At the r²SCANh level, Mo8OsSc15O48 [Fmm2] (remark: the magnetic order is undecided) shows a largest atomic moment of 0.57 μB and a magnetisation of 0.01 T.

According to DFT-r2SCAN, SnHf3O8 [P2] has a calculated band gap of 4.41 eV.

At the DFT-HSE06 level, InYN2 [Pna2_1] shows a calculated least direct gap of 2.78 eV, a calculated band gap with spin-orbit coupling of 2.59 eV, a density of 5.80 g/cm³ and an energy above competing phases of 152 meV/atom.

At the the study of adsorption in HSE06 (starting from r²SCAN's structures) level, the (100) facet of LTO NiLa2O4 shows an adsorption energy of OH by HSE06 of 0.23 eV.

According to DFT-r2SCAN, Pd3NaB [P6/mmm] has a net moment of 0.00 μB per atom.

According to DFT-r2SCAN, Hf4BN3 [R-3m] has a volume of 12.2 Å³ per atom.

According to r²SCANh, ordered Cu2Cd0.125Zn0.875SiS4 [Cm] has a volume of 18.1 Å³ per atom.

According to the study of doping limits (r²SCAN, against HSE06's band edges), orthorhombic SnSrO3 [Pnma] has a n-type doping limit below the conduction-band bottom of -0.94 eV and a p-type doping limit above the valence-band top of 0.93 eV.

At the DFT-r2SCAN level, interstitial H in La2NiGa [P21/m] shows a binding energy of one added H atom of 0.83 eV, a volume that one added H atom takes up of 4.1 Å³ and a change of the cell's net moment with one H atom added of 0.00 μB.

At the DFT-r2SCAN level, Be15Ge16AsP32 [P-4] shows a bulk modulus of 87 GPa.

According to DFT-r2SCAN, interstitial Cu in Y2C3N6 [C2/m] has a change of the cell's net moment with one Cu atom added of 0.00 μB.

At the DFT-r2SCAN level, In2O5P [P-1] shows a depth of the self-trapped hole's level of 2.04 eV and a hole self-trapping energy of 0.92 eV.